With r2SCAN+rVV10, we obtain for ordered Cd0.8Zn0.2O (I4/m, no. 87) a bulk modulus B_0 of 159 GPa.

Calculations on TaLi3Te4 (110) (P-43m, no. 215) with r2SCAN+rVV10 (remark: perhaps lowered by a distortion) yield a γ_surf of 0.3 J m-2.

With r2SCAN, we obtain for Mg2S2Cl3 (P-1, no. 2) a formation enthalpy of -1.6 eV per atom.

With r2SCAN, we obtain for AlRuLu2 (001) (P4/mmm, no. 123) a γ_surf of 1.4 J m-2.

With r2SCAN, we obtain for ZrScC (R-3m, no. 166) a shear modulus of 68 GPa and a modulus of elasticity in tension of 170 GPa.

With HSE06, we obtain for ordered Sn0.125Ge0.5Si0.375 (P-43m, no. 215) a formation enthalpy of 0.1 eV per atom.

Calculations on Cu2SrGe2 (102) (I4/mmm, no. 139) with r2SCAN yield a work function of 3.2 eV.

Calculations on Ga5Cd10Cu4LiS20 (P2, no. 3) with r2SCAN yield a calculated E_gap of 0.9 eV.